{"formula": "ordered GaTe0.5S0.5", "sg": "No. 123", "case": "under 2 GPa pressure", "xc": "r²SCAN", "a-axis lattice constant [Å]": 3.907, "c-axis lattice parameter [Å]": 5.534, "D_calc [g/cc]": 5.881, "average nearest-neighbor distance [Å]": 2.762, "shortest S–neighbor distance in the first coordination shell [Å]": 2.762, "largest S–ligand distance in the first coordination shell [Å]": 2.767}
{"formula": "Ir6NiRu", "sg": "No. 65", "xc": "r²SCAN", "a-axis lattice constant [Å]": 5.389, "lattice constant b [Å]": 7.616, "c-axis lattice parameter [Å]": 5.380, "D_calc [g/cc]": 19.75, "average nearest-neighbor distance [Å]": 2.684, "shortest Ru–neighbor distance in the first coordination shell [Å]": 2.690}